PET-OMAD-S (machine-learned potential) gives Sr3Ag2Zn2Sb4 in P-3m1 a min. optical phonon freq. at Γ (imag. as negative) of 30.27 cm⁻¹.
PET-OMat-S (machine-learned potential) gives ScIrTiSi2 in C2/m a min. optical phonon freq. at Γ (imag. as negative) of 102.6 cm⁻¹.
SevenNet-l3i5 (machine-learned potential) predicts that Pb2AlTaO6 in P4/mmm has a min. optical phonon freq. at Γ (imag. as negative) of 20.30 cm⁻¹.
SevenNet-0 (machine-learned potential) gives Ta6ON5 in I4/mmm a min. optical phonon freq. at Γ (imag. as negative) of 52.35 cm⁻¹.
DFT (PBEsol) predicts that Al8N7As in Fmm2 has a min. optical phonon freq. at Γ (imag. as negative) of 139.9 cm⁻¹.
rVV10 predicts that C2H7N3S2 in P-1 has a min. optical phonon freq. at Γ (imag. as negative) of 60.93 cm⁻¹.
EAM (force field) predicts that Pd3Co7 in C2/m has a min. optical phonon freq. at Γ (imag. as negative) of 81.54 cm⁻¹.
HSE12s predicts that Hf4Si2CN in P-3m1 has a min. optical phonon freq. at Γ (imag. as negative) of 67.70 cm⁻¹.